Simulation summary

Crystal, Space group, Theory, Result
InGaSe2, P-1, DFT (PBEsol), formation energy -0.45 eV per atom
Ga4AlAsSb4, No. 160, SevenNet-0 (machine-learned potential), elastic constant C44 16.00 GPa; Poisson's ratio (Hill average) 0.324; Vickers hardness (empirical estimate) 2.676 GPa; longitudinal speed of sound in a polycrystal 3.694 km/s; transverse speed of sound in a polycrystal 1.883 km/s; elastic Debye temperature 204.9 K